{"compound": "Cu2InAlS2Se2 (100)", "space_group": "#5", "system": "slab thickness = 11.0 Å", "method": "r²SCAN", "surface energy σ [J/m2]": 0.9}
{"compound": "Pt2NiCu3 (100)", "space_group": "#12", "system": "slab thickness = 11.7 Å", "method": "EAM (force field)", "surface energy σ [J/m2]": 2.5}
{"compound": "SbAsP6", "space_group": "Pm", "method": "HSE06+D3(BJ)", "remark": "doubtful: it includes the strain energy of another functional's geometry", "energy of mixing ΔE_mix (reference states: AsP3 and SbP3, both in space group R3m) [meV per atom]": 6.539}
{"compound": "WMn2Si (110)", "space_group": "#225", "system": "slab thickness = 4.1 Å", "method": "r2SCAN+SOC", "remark": "doubtful", "vacuum work function [eV]": 4.8}
{"compound": "InGaSb2 (010)", "space_group": "#26", "system": "slab thickness = 7.7 Å", "method": "DFT-LDA", "remark": "doubtful: it includes the strain energy of another functional's geometry", "surface energy σ [J/m2]": 0.5}
{"compound": "Ta4Rh5", "space_group": "I4/mmm", "system": "(100) surface, 16.8 Å film", "method": "BEEF-vdW", "vacuum work function [eV]": 4.6}
{"compound": "BaMg2S3 (010)", "space_group": "#71", "system": "slab thickness = 7.7 Å", "method": "MACE-MPA-0 (machine-learned potential)", "surface energy σ [J/m2]": 0.4}
{"compound": "Nb2Pt2S7Br", "space_group": "P3m1", "system": "middle pair", "method": "PET-OMat-S (machine-learned potential)", "remark": "doubtful: it includes the strain energy of another functional's geometry", "E(pair) − E(isolated defects) [eV]": 1.172}
{"compound": "HfZr3Sb2As2", "space_group": "#156", "system": "bismuth substitutional on arsenic (Bi_As) (next to 6 Zr), substituted fraction x = 1/8", "method": "DFT-LDA", "average DOS within approximately ±0.4 eV of the Fermi level [states/eV per atom]": 0.359}
{"compound": "ZrTiTe4", "space_group": "#10", "system": "gallium substitutional on titanium (Ga_Ti), substituted fraction x = 1/4", "method": "HSE", "average DOS within approximately ±0.4 eV of the Fermi level [states/eV per atom]": 0.224}
{"compound": "Nb3Ir4Zn", "space_group": "P4/mmm", "system": "Ni substituting for Ir (next to 4 Ir and 8 Nb), 1 in 16", "method": "GGA-PBEsol", "average DOS within approximately ±0.4 eV of the Fermi level [states/eV per atom]": 0.772}
{"compound": "Mg2YAg (110)", "space_group": "#216", "system": "slab thickness = 5.0 Å", "method": "GGA-PBEsol", "average DOS within approximately ±0.2 eV of the Fermi level [states/eV per atom]": 0.872}